Computed values

Formula, Symmetry, Case, measured, Method, Calculated E_g^dir [eV]
CdGeP2 chalcopyrite, -, "(001) biaxial strain, ε = +4.5%", "unstrained CdGeP2 (chalcopyrite, I-42d): band gap = 1.72 eV", PBEsol, 0.454
trirutile Ta2ZnO6, -, "(100) biaxial strain, ε = +1%", unstrained Ta2ZnO6 (Pbcn): band gap = 4.36 eV, WC, 2.747
HMgOF, Pmn21, -, -, GW (G0W0 from r²SCAN), 8.935
C16H10HgN4S4, C2, pressure: 3 GPa, -, r²SCAN+D4, 2.444